t-phase ZrO$_2$ (P42/nmc) with 12.5% Y (cation-site basis) and 3.12% compensating O vacancies (O-site basis), clamped to the polar phase's (111) plane at 0% biaxial strain, in its own lowest orientation, one quasi-random Zr28Y4O62 cell by DFT (PBEsol) (remark: the same calculation in r2SCAN+rVV10 missed its lab check; the tetragonal cell is distorted, and is tetragonal only on average) → mean static dielectric constant at fixed strain 35.0, out-of-plane static permittivity at fixed strain, fourfold axis about 55° from the film normal 31.6, lowest principal static dielectric constant at constant strain 30.8, intermediate principal value of the clamped static dielectric tensor 33.7, largest principal low-frequency dielectric constant, clamped (fixed strain) 40.6
InGaZnO$_4$ in a low-density amorphous state at 5.53 g/cm³, O atom (bonded to 1 In and 3 Zn; 2.79 Å from the defect) at an O vacancy holding one H (charge +1; as H on metal; the missing O was bonded to 3 Ga and 1 Zn; nearest metals Ga at 2.1 Å, Zn at 2.2 Å, Ga at 2.4 Å, Ga at 2.5 Å and Ga at 3.1 Å) by LAK on r²SCAN geometries (remark: such values missed their lab check; a learned potential made the glass; the structure isn't a minimum in HSE06) → ¹⁷O QCC (C_Q) -1.92 MHz
c-[C(C)CCCCHCH]* → CC(C)CHCHCC* on Ru(10$\bar{1}$5) by rev-vdW-DF2 (remark: this method missed its lab check) → intrinsic activation energy of the surface step, from the adsorbed reactant 0.78 eV
the reaction Al(CH3)3* → Al(CH3)2* + CH3* on Al/Sc-terminated Al3Sc(111) precovered with 16.4 Al per nm², 1.16 nm² cell by harmonic transition-state theory on optB88-vdW//rev-vdW-DF2 (remark: the same calculation in rev-vdW-DF2 missed its lab check on clean surfaces' barriers; the surface itself rearranges; the layer rearranges into a lower form than its reference; an adsorbed state may be short-lived; only an estimate, as no saddle converged) → log₁₀(k_−1/s⁻¹), reverse step, per site with θ = 1 for each reacting adsorbate, T = 300 °C 9.1
amorphous Si$_3$N$_4$ with 4.3×10¹⁴ cm⁻² NH$_2$ and 4.3×10¹⁴ cm⁻² NH, reaction [C6H4N3]* + HfCl4 → Cl* + [C6H4N3]HfCl3 at a full inhibitor layer of benzotriazole (bound by benzotriazole + NH2* → C6H4N3* + NH3; 3.4 per nm²), less one molecule per cell,, 1.16 nm² cell by rev-vdW-DF2//r²SCAN+rVV10 (remark: not checked against measurements; its edge-sharing tetrahedra may be unusually reactive; one patch of a glass that a learned potential made; the slab has a lower form) → ΔE$_r$ for forming the adsorbed products from the non-interacting reactants -0.74 eV, ΔE$_{rxn}$ (separated reactants → separated products) 0.26 eV
interstitial hydrogen in an m-HfO$_2$(010) stack contacted on both sides by W(110) electrodes, 3.8 Å inside the electrode from interface 1, 9.4×10¹³ per cm² by LAK (remark: one site in one model) → Bader effective charge of the H atom (negative = electrons gained) -0.65 e
α-cristobalite SiO2(101) with 4.9 single silanols per nm², etch step (*O)3Si(OH) + HI(g) → (*O)3SiI + H2O(g) (HI replacing OH), 1.63 nm² cell by HSE06-D3(BJ)//r²SCAN+rVV10 (remark: not checked against measurements) → adsorption energy of the reactant in the initial state, negative when bound -0.36 eV, ΔE$_{rxn}$ (separated reactants → separated products) 0.26 eV, minimum ΔE$_{rxn}$ over the sites sampled (separated reactants → separated products) 0.20 eV, reaction energy from the separated reactants to the adsorbed products, before desorption -0.29 eV, E$_{des}$(product) 0.55 eV
reaction Ta((CH3)3CN)(N(CH3)2)3* + H* → Ta((CH3)3CN)(N(CH3)2)2* + HN(CH3)2* on Si-terminated TaSi2(10-12) by rev-vdW-DF2 (remark: this method puts whole depositions too far uphill) → surface reaction energy ΔE, each adsorbate in its own cell -1.16 eV
Si(100)-(2×1) with the dangling bond of every dimer atom saturated by one Cl, O atom (in C2H4O; bonded to C, and to Si of the surface) of reacted MeCHO (inserted into a surface Si-Si bond), coverage 0.85 per nm² by r²SCAN+rVV10 (remark: other products may be lower) → internuclear distance of the oxygen-carbon bond 1.44 Å, bond length between adsorbate O and surface Si 1.64 Å, height above the topmost non-hydrogen atom of the adsorbate-free surface -1.1 Å
elementary step SiF$_3$* + * → SiF$_2$* + F* on tetragonal MoSi$_2$(112) with Si termination by r²SCAN+rVV10//rev-vdW-DF2 (remark: not checked against measurements) → surface reaction energy ΔE, each adsorbate in its own cell -0.03 eV
Al(CH$_3$)$_3$ adsorbed on the CH$_3$-precovered Al-terminated RuAl(100) surface (6.5 CH$_3$/nm²), 1.07 nm² cell by optB88-vdW//rev-vdW-DF2 (remark: the same calculation in rev-vdW-DF2 missed its lab check on clean surfaces; it binds differently on the clean surface) → ΔE$_{ads}$ relative to the clean surface (positive = weaker adsorption) 0.88 eV
amorphous In-Ga-Zn-O (In:Ga:Zn = 1:1:4), H atom (neighbours Zn at 1.63 Å (which has 3 O), Zn at 1.95 Å (3 O); nearest O at 2.60 and 2.63 Å) at an O vacancy holding two H (charge 0; as two H on metals; the missing O was bonded to 1 In and 3 Zn; nearest metals Zn at 1.9 Å, Zn at 2.1 Å, Zn at 2.3 Å, In at 2.6 Å and Zn at 3.1 Å) by LAK on r²SCAN geometries (remark: such values missed their lab check, which had only other elements; a learned potential made the glass) → C_Q (e²qQ/h) of ²H 0.048 MHz, EFG asymmetry parameter η 0.53